Task: estimate the DFT-LDA result for monoclinic K₂HOBr (P2₁/m, no. 11) (remark: doubtful: it includes the strain energy of another functional's geometry).
Answer: formation energy -1.75 eV per atom

Task: estimate the PBEsol+DMFT result for tin incorporated on the gallium sublattice in L12 Fe₃Ga (Pm3̄m, no. 221) (sublattice concentration 1/8).
Answer: largest lasting moment of a d shell in the paramagnet 1.818 μB and largest instantaneous moment of a d shell 2.344 μB